{"formula": "SiOCH model surface of methylated a-SiO2 (2.8 Si-CH3/nm², 1.4 OH/nm²)", "case": "reaction O-H* + Ta(NtBu)(NMe2)3 → O-Ta(NHtBu)(NMe2)3* (Ta(NtBu)(NMe2)3 = (tert-butylimido)tris(dimethylamido)tantalum) at a full inhibitor layer of (dimethylamino)trimethylsilane (bound by SiMe3(NMe2) + H* → SiC3H9* + C2H7N; 0.7 per nm²), 1.45 nm² slab cell, gas phase at 10 Pa", "xc": "transition-state theory on r²SCAN+rVV10", "remark": "not checked against measurements; one patch of a glass that a learned potential made; the slab may have a lower form; with estimated vibrations", "log10 of the prefactor of the reaction from the adsorbed state in s⁻¹ (250 °C)": 12.3, "log10 of the rate constant of the reaction from the adsorbed state in s⁻¹ (250 °C)": 3.9}